BaSr4Te5 [I4/mmm] | PET-OMat-S (machine-learned potential) | B0: 31 GPa